When PbGe9 (space group I-4m2) is calculated with GFN1-xTB (tight binding), the volume is 25.8 Å³/atom.

When RbMgCrI6 (space group P312) is calculated with r2SCAN (remark: doubtful: two programs disagree under PBEsol), the mean electron effective mass is 3.78 m_e.

When Co3FeAl4 (space group P4/mmm) is calculated with PBEsol+SOC, the net magnetic moment is 0.03 μB/atom.

We ran optB88-vdW on Mo4Ir2PtAg (space group Pmm2) and found that its density of states within about 0.2 eV of the Fermi level is 0.588 states/eV per atom.

When Cd3ZnS3Te (space group P3m1) (at 4 GPa) is calculated with PBEsol+U, the calculated band gap is 0.00 eV.

We ran HSE06 on TaWHf2C4 (space group C2/m) and found that its calculated band gap is 0.00 eV.

When Na2AuCoO4 (space group Pm) (+2% biaxial strain in the (100) plane) is calculated with r2SCANh, the largest spin moment on one atom is 1.764 μB.

When TaW3Pt2 (space group Cmmm) is calculated with optPBE-vdW, the calculated band gap is 0.00 eV.

We ran rev-vdW-DF2 on HfNbPtS6 (space group P3m1) and found that its reflectance at 589 nm is 43.25 %, its refractive index at 589 nm is 3.966, its extinction coefficient at 589 nm is 1.814, its refractive index at 193 nm is 2.050 and its extinction coefficient at 193 nm is 1.696.

We ran HSE12s on In5Ga3Se7S (space group P3m1) (+2.4% isotropic strain within the (0001) plane) and found that its calculated smallest direct gap is 0.958 eV.

We ran r2SCAN+D3(BJ) on WSI4 (space group P-1) and found that its volume is 34.7 Å³/atom.

We ran PBEsol on TiGa4 (space group Im-3m) and found that its volume is 20.7 Å³/atom.

When C10H10Fe (space group P21/c) (at 3 GPa) is calculated with HSE06+D3, the calculated smallest direct gap is 4.902 eV.

When NbSb6O12 (space group R-3) is calculated with HSE06 (remark: doubtful: it includes the strain energy of another functional's geometry), the formation energy is -1.48 eV/atom.

When InNi2Al (space group P4/mmm) is calculated with PBEsol, the calculated band gap is 0.00 eV.

When C4H12Br4FeP (space group F-43m) is calculated with HSE06+D3, the volume is 15.7 Å³/atom.